DFT results

We ran r²SCAN+rVV10 on rescaled r²SCAN geometries on Ar trapped at a vacancy of Ru in RuO2 [P42/mnm] (remark: not checked against measurements; run without spin, though r2SCAN would give the crystal moments; the small cell strains the interstitial, raising its energy) and found that its common logarithm of the vacancy content per matrix atom that puts half of the Ar in Ar–vacancy complexes at 100 °C is -69.8, its common logarithm of the vacancy content per matrix atom that puts half of the Ar in Ar–vacancy complexes at 400 °C is -38.7 and its common logarithm of the vacancy content per matrix atom that puts half of the Ar in Ar–vacancy complexes at 800 °C is -24.2.
When argon trapped by the nitrogen vacancy in dititanium nitride [P4_2/mnm, no. 136] is calculated with RPBE on rescaled r²SCAN geometries (remark: not checked against measurements), the common logarithm of the vacancy content per matrix atom that puts half of the Ar in Ar–vacancy complexes at 100 °C is -13.5, the common logarithm of the vacancy content per matrix atom that puts half of the Ar in Ar–vacancy complexes at 400 °C is -7.3 and the common logarithm of the vacancy content per matrix atom that puts half of the Ar in Ar–vacancy complexes at 800 °C is -4.4.